DFT results

low-density amorphous structure of InGaZnO4 at 5.53 grams per cubic centimetre, Ga atom (bonded to 4 O; 3.50 Å from the defect) at interstitial H (charge -1; as a hydroxyl; nearest metals Ga at 2.4 Å, Zn at 2.5 Å, Zn at 2.5 Å, Zn at 2.9 Å and Ga at 3.1 Å) | LAK on r²SCAN geometries (remark: such values missed their lab check; a learned potential made the glass; it may ionize in a larger cell; metals trap two of the electrons, and in HSE06 such forms are almost never as stable as charge +1; includes a lasting rearrangement of the glass) | quadrupole coupling C_Q of ⁷¹Ga: 15.8 MHz